First-principles data

| Compound | Space group | Case | Functional | Remark | net spin magnetization integrated over the cell [Bohr magnetons] | Maximum spin magnetic moment on a single atom [Bohr magnetons] |
|---|---|---|---|---|---|---|
| fergusonite LuNbO4 | C2/c | Sr substituting for Lu, 1 in 4 | DFT (LDA) | doubtful: the moment doesn't fit the electron count, so bands are partly filled on this k-mesh | 0.568 | 0.051 |
| Bi2O2S3Sr2 | C2/m, no. 12 | O-site P, 1 of 6 replaced | PBEsol+D3 | - | 1 | 0.613 |
| O2Si | C2/c, no. 15 | Si-site Cu (site 1 of 2), 1 of 12 replaced | TASK | - | 2.978 | 1.121 |
| geikielite (MgTiO3) | R-3 | H substituting for O, 1 in 24 | DFT-r2SCAN | - | 1 | 0.451 |
| CrF5Rb2 | P4/mmm, no. 123 | F-site S (2-fold site), 1 of 20 replaced | DFT-r2SCAN | - | 1 | 2.513 |
| monoclinic InVO4 | C2/m | P substituting for O (site 1 of 5), 1 in 32 | LDA+U | - | 1 | 0.447 |
| perovskite CaO3Ti | Pnma, no. 62 | Ca-site Cu, 1 of 8 replaced | DFT-r2SCAN | - | 1 | 0.662 |
| HP2-S2Si | - | Si-site W (site 1 of 3), 1 of 12 replaced | OFR2 | - | 2.001 | 1.303 |